Calculated properties

Calculations on TcCaF₆ (R3̄, #148) with GAM (remark: doubtful: the average over energy may be far from the value at the Fermi level itself, and can even change the other way) yield a density of states N(E) averaged over approximately EF ± 0.2 eV of 1.948 states/eV per atom.
With r²SCAN, we obtain for TiSiGe (Amm2, #38) (+1.5% biaxial strain in the (010) plane) a density of states N(E) averaged over approximately EF ± 0.2 eV of 0.252 states/eV per atom, an energy difference ΔE with respect to the unstrained lattice of 5.190 meV per atom and an avg. in-plane stress (+ = tension) of 3.643 GPa.
Calculations on hexagonal tantalum disilicide (-0.75% biaxial strain in the (0001) plane) with r²SCAN yield a density of states N(E) averaged over approximately EF ± 0.2 eV of 0.340 states/eV per atom, an energy difference ΔE with respect to the unstrained lattice of 2.314 meV per atom and an avg. in-plane stress (+ = tension) of -3.412 GPa.
Calculations on TiTl₂FCl₄ (P4/mmm, #123) with PBEsol yield a density of states N(E) averaged over approximately EF ± 0.2 eV of 0.580 states/eV per atom, a degree of spin polarisation around EF of 100 % and a highest spin moment of any atom of 0.864 Bohr magnetons.